HISS predicts that Ta$_{3}$Ti$_{2}$W$_{3}$ (No. 71) has a density of states N(E) averaged over approximately E$_{F}$ ± 0.2 eV of 0.665 states/eV per atom.